Computed values

PBEsol0 predicts that InScLa₂O₆ (space group C2/m) has a calculated minimum direct energy gap of 6.543 eV. HSE06 gives 4H-carborundum (starting from the P63mc structure) a calculated minimum direct energy gap of 4.377 eV. In the lab, SiC (3C, F-43m) shows a smallest direct gap of 6.0 eV (298 K). HSE06 gives Zn₃MgPo₄ (space group P4̄3m) a calculated minimum direct energy gap of 0.707 eV, a hole effective mass (harmonic mean over directions) of 0.109 m₀, a Voigt–Reuss–Hill shear modulus of 16.40 GPa, a Young's modulus (Voigt–Reuss–Hill average) of 43.00 GPa, an elastic modulus C11 of 52.40 GPa and an elastic modulus C12 of 30.62 GPa. r2SCAN gives chalcopyrite CuAlSe2 (space group I-42d) (+1% uniaxial strain along [001]) a calculated minimum direct energy gap of 1.512 eV. In the lab, unstrained CuAlSe2 (chalcopyrite, I-42d) shows a band gap of 2.67 eV.